First-principles data

formula; symmetry; system; expt.; theory; remark; result
Co4Fe2CGe2; -; (101) film, roughly 12 Å in thickness, a {111} face of the cubic parent, outermost cobalt substituted with iridium; -; HSE06; -; theoretical bandgap 0.0 eV
SnPbMgSe3; P3m1; (11-20) surface, 8.3 Å slab; -; r2SCAN; -; specific surface energy 0.2 J/m^2
AgAuZr6; Pm-3; Zn dopant on an Ag site, 1 of 4 replaced; -; PET-OMat-S (machine-learned potential); -; ΔE_sub -0.4 eV
Sn6SiO8; I-4m2; W dopant on a Sn site, 1 of 12 replaced; -; PBEsol; -; ΔE_sub 3.9 eV
Ti2As; P31m; Ta dopant on a Ti site (11-fold site), 1 of 18 replaced; -; OFR2; doubtful: it includes the strain energy of another functional's geometry; ΔE_sub 0.9 eV
Na3Ba3Sb2Bi; P-62m; -; -; HSE06; -; hole effective mass (harmonic mean over directions) 0.268 m_0
NiRh; I41/amd; (1 0 0) surface, 9.0 Å slab; -; LDA; doubtful: it includes the strain energy of another functional's geometry; specific surface energy 3.0 J/m^2
Fe4CoB2Si; Fmmm; P substituting for B, 1 in 8; -; PET-OMat-S (machine-learned potential); -; ΔE_sub 0.1 eV
Cu4Sn3SiP8; C2; -; -; WC; -; theoretical bandgap 0.0 eV
CrLiBr4; P2/m; sheet, 2L; -; r2SCAN; -; highest spin magnetic moment among all atomic sites 2.848 μB
Zn2CuAg; I-4m2; neutral antisite Cu on the Ag sublattice, periodic cell with 36 atoms; -; r2SCAN; -; DOS within ~0.4 eV of E_F 0.208 states/eV per atom
CoPt; P4/nmm; -; -; PBEsol; without LO-TO splitting; maximum zone-center phonon frequency (no LO-TO splitting) 265 1/cm
In6PAs4Sb; P3m1; neutral In vacancy (site 5 of 6), 36-atom cell; -; LDA; doubtful; "total magnetic moment per cell 0.376 μB; highest spin magnetic moment among all atomic sites 0.050 μB"
MoW6Ta; P4/mmm; Hf dopant on a Ta site, 1 of 4 replaced; -; HSE06; doubtful: it includes the strain energy of another functional's geometry; ΔE_sub 0.7 eV
Sr2Ag3AlSn4; P-4m2; neutral Ag-on-Sn antisite (site 1 of 3), 30-atom cell, from the pure elements; -; PET-MAD-S 1.6 (machine-learned potential); -; defect formation energy 0.3 eV
Ga4AlSb5; I-4; -; Al0.2Ga0.8Sb (alloy, F-43m): band gap 0.94 eV (300 K, cast ingot, p-type 8.6e17 to 2.8e18 cm-3, optical); WC; -; theoretical lowest direct band-gap energy E_dir 0.344 eV
AlGaNAs; Pmn21; -; -; PBEsol; -; bulk modulus B_0 109 GPa
Mo2SiGe3; Cm; -; -; r2SCAN; -; DOS within ~0.4 eV of E_F 0.164 states/eV per atom
Y4O; Pm-3m; N dopant on an O site, 1 of 8 replaced; -; PBEsol; -; ΔE_sub 2.7 eV
MgSr2S3; P-3m1; (10-10) surface, 14.0 Å slab; -; HSE06; -; electron affinity χ 2.4 eV
RuSr2KO5; Immm; (0 1 0) surface, 6.1 Å slab; -; PBEsol+DMFT; not the ground state; "largest lasting magnetic moment of any d shell in the paramagnetic regime 2.266 μB; instantaneous d-shell moment (maximum over sites) 2.599 μB"
SnRh6Mg5; Cmmm; -; -; vdW-DF-cx; doubtful: it includes the strain energy of another functional's geometry; heat of formation -0.5 eV per atom
Cu2HgSnS2Se2; C2; -; -; r2SCAN; -; "a-axis length 12.55 Å; lattice constant b 5.720 Å; c lattice constant 5.732 Å"
Ag4Cu; P4/mmm; -; -; r2SCAN; -; "a-axis length 2.890 Å; c lattice constant 19.31 Å; theoretical density 10.20 g/cm³; average nearest-neighbor distance 2.782 Å; smallest interatomic separation 2.672 Å"